Simulation summary

At the r2SCAN level, hexagonal Zr₆PtAs₂ (space group #189) shows a bulk resistivity times mean free path along the axis where the product is largest of 34.7 ×10⁻¹⁶ Ω m².

At the r2SCAN+U+rVV10 level, trigonal KBiVCl₆ (space group #163) shows a saturation magnetic polarisation Js of 0.13 T.

At the r2SCAN+rVV10 level, triclinic C₂₆H₁₂N₄S₂ (space group #2) shows a me* (DOS) of 3.8 m0, an effective conduction band density of states (300 K) of 1.9e+20 cm⁻³, an E_CB2 − E_CB1 of 2.23 eV, a hole effective mass of 3.5 m0, a hole DOS effective mass of 4.6 m0 and a valence-band effective DOS at room temperature of 2.5e+20 cm⁻³.

According to r2SCAN, Zn11Sn (space group I41/amd) has a CIELAB lightness L* of 93, a CIELAB a* (+ red, − green) of 0.00, a b* value of 0.00 and a C* of 1.

At the r2SCAN level, tetragonal SrAgGaGe₂ (space group #119) shows an unscreened plasma frequency of 3.15 eV, a square root of the mean-square Fermi velocity of 6.69 ×10⁵ m/s, a product of resistivity and mean free path of 35.8 ×10⁻¹⁶ Ω m², a minimum plasma frequency of 3.15 eV, an ωp,max of 3.16 eV and an electrical resistivity times electron mean free path (ρ·λ) for transport along the best axis of 34.9 ×10⁻¹⁶ Ω m².

According to r2SCAN, monoclinic Cu₃GeSe₂S₂ (space group #5) has an unscreened intraband plasma energy of 2.92 eV, a first (lowest) plasmon energy of 1.26 eV, a transparency window width above the plasmon energy of 0.00 eV, a total solar absorptance of an opaque surface of 69 %, a T_vis of a 10 nm film of 62 % and a width of the energy range where the principal components of Re ε differ in sign of 0.00 eV.

At the r2SCAN+U level, tetragonal FrK₂CrO₄ (space group #121) shows a first-neighbor distance r(Cr–O) of 1.71 Å, a first-neighbor distance r(K–O) of 2.63 Å and a first-neighbor distance r(Fr–O) of 3.23 Å.

According to r2SCAN, delafossite PdCrO₂ has an average chromium spin moment with its induced spin polarisation included of 2.85 Bohr magnetons.